With revTPSS, we obtain for PtCuAl4 [R-3m, No. 166] a volume per atom of 16.4 Å³ per atom.